[LDA] TaVSi (P-62m): net moment = 0.06 μB/atom
[HSE06] Al7NiTi4 (#71), neutral Ti vacancy defect (next to 10 Al and 2 Ti), 36-atom host supercell: density of states within about 0.4 eV of the Fermi level = 0.393 states/eV per atom
[HSE06+D3] SnZrS3Se (#31), 2D sheet, 2-layer: calculated band gap = 0.92 eV
[GGA-PBEsol] Cu3PtSr2As4 (#115), Pb incorporated on the As sublattice (site 2 of 3), 25% Pb substitution: density of states within about 0.4 eV of the Fermi level = 0.342 states/eV per atom